Simulation summary

Crystal	Symmetry	Functional	Total oscillator strength f_tot of the first bright exciton [per nm³]	Singlet–triplet exchange splitting of the lowest exciton [meV]	Oscillator strength f of the lowest-energy bright exciton, maximized over light polarization [per nm³]	S_1 exciton binding energy (BSE) [eV]	Splitting between the lowest singlet and the lowest bright exciton [meV]	Energy difference ΔE between the first non-dark singlet state and the lowest singlet state [meV]
Cs2CdCl2F2	I4/mmm	the Bethe-Salpeter equation (on r²SCAN's bands)	1.11	421.2	1.7	1.058	54	54